{"compound": "clean Si(001)-2×1 whose outermost atomic layer is Ge", "system": "reaction Si (adatom) + Ge (top layer) → Si (top layer) + Ge (adatom) (incorporation of an adatom), periodic surface cell, 2.36 nm²", "method": "rev-vdW-DF2//r2SCAN+rVV10", "remark": "not checked against measurements", "incorporation energy (negative if favorable) [eV]": -0.29}
{"compound": "Co1 Si2", "system": "open ledge with line direction [11-2] on the (111)-oriented surface, fluorite-type, no reconstruction, one-trilayer-high step from the (153) vicinal surface, 5.6 Å wide terraces with full Si-Co-Si termination, edge termination ranked third in stability by PBEsol at the midpoint of the chemical potential range, minimum coordination number 4 (on Co), Si-deficient by 1 atom per period with respect to the crystal and its terraces", "method": "RPBE on rescaled PBEsol geometries", "remark": "such dipoles came out smaller than the few measured ones", "step-edge dipole p_step per unit cell along the step (positive if the work function drops) [D]": 0.781}